| crystal | space group | system | theory | remark | log10 of the diffusivity in m²/s (100 °C) | log10 of the diffusivity in m²/s (400 °C) | log10 of the diffusivity in m²/s (800 °C) | activation energy of diffusion (Arrhenius slope at 400 °C) [eV] | log10 of the diffusion prefactor D0 in m²/s (400 °C) |
|---|---|---|---|---|---|---|---|---|---|
| TiAlN2 | I41/amd | He migration by the interstitial mechanism, in the slowest direction, within the (001) plane | r2SCAN + harmonic transition-state theory | not checked against measurements; most of the impurity would be trapped at vacancies, so a measured diffusivity would be lower | -11.5 | -9.4 | -8.5 | 0.33 | -6.9 |